Within MACE-MPA-0 (machine-learned potential), Sn-site In in La6SnBi [P4/mmm, no. 123] (1 in every 4 substituted) is found to have a substitution energy of 0.79 eV.